Computed values

DFT-HSE06 gives Re on Al's site in alpha-Al2O3 (R-3c) (charge +1, 3 unpaired electrons) a Re–O distance to the 3 nearest O neighbors of 1.97 Å, a longitudinal force constant Φ_L(Re–O) for the 3 O atoms nearest to Re of 15.9 eV/Å², an interatomic distance r between Re and its 4th–6th closest O atoms of 2.02 Å and a Re–O stretching force constant for the 4th to 6th nearest O atoms of 12.2 eV/Å².